First-principles data

orthorhombic BiGa2LaO6 [No. 36]; HSE; computed electronic band gap 4.67 eV
rhombohedral InLaO6SiSr [No. 146]; r²SCAN; computed electronic band gap 4.01 eV
BiMg3Al5Te9 [P1]; r2SCAN+rVV10; shear modulus 18 GPa; elastic modulus (E) 45 GPa
Cu2GeTeSe2 [Cc], (010) surface; r2SCAN+rVV10; specific surface energy 0.52 J m⁻²